Calculated properties

r2SCAN+rVV10 predicts that a surface Rh atom (bonded to 9 Rh, and to N of the adsorbate; 0.1 Å above the adsorbate-free surface's top heavy atom; one of 4 alike) beside reacted Sn(NMe2)4 (split into C6H18N3Sn (on Rh) and C2H6N (on Rh)) on bare Rh(111) (coverage 1.01 per nm²) (remark: other products may be lower) has a minimum bond distance r<sub>min</sub>(Rh–Rh) of 2.59 Å, a length of the longest rhodium–rhodium bond of 2.77 Å and a rhodium–nitrogen bond distance to the adsorbate of 2.14 Å.